Simulation summary

Formula  Space group  Case  Method  Remark  Result
BaSrRuO$_4$  I4mm  (001) slab, sites: 1  RPA, on RPBE's structures  -  adsorption energy of H in the RPA -0.21 eV
LaPdSi3  I4mm  (112) surface  RPA, on RPBE's structures  -  adsorption energy of H in the RPA -0.11 eV
HfZr$_3$O  Pm$\bar{3}$m  (100) slab, sites: 1  RPA, on RPBE's structures  -  adsorption energy of H in the RPA -0.79 eV
AuCu3-type LuPd$_3$  -  (111) slab  RPA, on RPBE's structures  -  adsorption energy of H in the RPA -0.79 eV
TiGe  Pnma  (210) slab, sites: 1  RPA, on RPBE's structures  -  adsorption energy of H in the RPA -0.04 eV; adsorption energy of N in the RPA -0.54 eV; adsorption energy of H less that of N in the RPA 0.49 eV
CaPd$_3$Au$_2$  P6/mmm  (11$\bar{2}$1) slab  RPA, on RPBE's structures  -  adsorption energy of H in the RPA -0.54 eV
Cu2Sb-type manganese aluminum germanide  -  (001) slab, sites: 1  RPA, on RPBE's structures  -  adsorption energy of H in the RPA -0.17 eV
TaRh  P4/mmm  (101) slab, sites: 1  RPA, on RPBE's structures  -  adsorption energy of H in the RPA -0.78 eV
Cs4Au7Sn2  R-3m  (0001) surface, sites: 1  RPA, on RPBE's structures  relaxed again to a volume 11% larger than its try's  adsorption energy of H in the RPA -0.18 eV
Zr$_3$SiO  Cmcm  (110) slab, sites: 1  RPA, on RPBE's structures  -  adsorption energy of H in the RPA -1.34 eV
MnP-type platinum monosilicide  -  (011) slab, sites: 1  RPA, on RPBE's structures  -  adsorption energy of H in the RPA -0.72 eV
Pt$_2$Cd  I4$_1$/amd  (001) slab, sites: 1  RPA, on RPBE's structures  -  adsorption energy of H in the RPA -0.35 eV
Cr$_4$Al  I4/m  (100) slab, sites: 1  the study of adsorption in the RPA (on RPBE's orbitals and r²SCAN's structures)  -  adsorption energy of H in the RPA -0.75 eV; adsorption energy of N in the RPA -1.18 eV; adsorption energy of H less that of N in the RPA 0.43 eV
Ti4N5  I4/m  (001) surface, sites: 1  RPA, on RPBE's structures  -  adsorption energy of H in the RPA -0.47 eV
zirconium monoboride (ZrB)  R$\bar{3}$m  (0001) slab, sites: 1  RPA, on RPBE's structures  -  adsorption energy of H in the RPA -1.18 eV
CaRuSi2  P21/m  (001) surface, sites: 1  RPA, on RPBE's structures  -  adsorption energy of H in the RPA -0.22 eV; adsorption energy of N in the RPA -0.86 eV; adsorption energy of H less that of N in the RPA 0.64 eV
MnNi$_9$Ga$_2$  P4/mmm  (001) slab, sites: 1  RPA, on RPBE's structures  -  adsorption energy of H in the RPA -0.37 eV
marcasite-type nickel diantimonide  -  (101) slab, sites: 1  RPA, on RPBE's structures  -  adsorption energy of H in the RPA 0.41 eV; adsorption energy of S in the RPA 0.18 eV; adsorption energy of H less that of S in the RPA 0.23 eV
Zr$_3$GaC$_2$  P6$_3$/mmc  (0001) slab, sites: 1  RPA, on RPBE's structures  -  adsorption energy of H in the RPA -1.35 eV
W2Al  I4/mmm  (110) surface, sites: 1  RPA, on RPBE's structures  -  adsorption energy of H in the RPA -0.79 eV
LiWRu$_2$  Fm$\bar{3}$m  (110) slab  RPA, on RPBE's structures  -  adsorption energy of H in the RPA -1.02 eV
HfRuGa  P-62m  (10-11) surface, sites: 1  RPA, on RPBE's structures  -  adsorption energy of H in the RPA -0.94 eV
famatinite-type Cu$_3$SbSe$_4$  -  (112) slab, sites: 1  RPA, on RPBE's structures  -  adsorption energy of H in the RPA -0.65 eV; adsorption energy of OOH in the RPA 3.77 eV; adsorption energy of H less that of OOH in the RPA -4.42 eV
Pd2Se3  Pmmn  (001) surface  RPA, on RPBE's structures  -  adsorption energy of H in the RPA 1.00 eV
ZrIrAl  Amm2  (100) slab, sites: 1  RPA, on RPBE's structures  -  adsorption energy of H in the RPA -0.64 eV
Li$_2$Ag$_2$Ge  R$\bar{3}$m  (01$\bar{1}$2) slab, sites: 1  RPA, on RPBE's structures  -  adsorption energy of H in the RPA -0.04 eV; adsorption energy of CH3 in the RPA 0.76 eV; adsorption energy of H less that of CH3 in the RPA -0.79 eV
LaPdCu  P$\bar{6}$2m  (0001) slab  RPA, on RPBE's structures  -  adsorption energy of H in the RPA -0.86 eV; adsorption energy of CO in the RPA -1.59 eV; adsorption energy of H less that of CO in the RPA 0.74 eV
Sn$_5$Te$_6$  C2/m  (110) slab, sites: 1  RPA, on RPBE's structures  relaxed again to a volume 8% larger than its try's  adsorption energy of H in the RPA 0.28 eV
Pd4Cu5Al  P-1  (100) surface  RPA, on RPBE's structures  -  adsorption energy of H in the RPA -0.30 eV; adsorption energy of CO in the RPA -0.84 eV; adsorption energy of H less that of CO in the RPA 0.54 eV
Y$_2$Co$_3$Ru$_3$B$_4$  P6/mmm  (10$\bar{1}$0) slab, sites: 1  RPA, on RPBE's structures  -  adsorption energy of H in the RPA -1.06 eV
tungsten aluminium boride MAB phase  -  (010) slab, sites: 1  RPA, on RPBE's structures  -  adsorption energy of H in the RPA -0.80 eV
B2 nickel monosilicide  -  (110) slab  RPA, on RPBE's structures  -  adsorption energy of H in the RPA 0.18 eV; adsorption energy of CO in the RPA -0.18 eV; adsorption energy of H less that of CO in the RPA 0.36 eV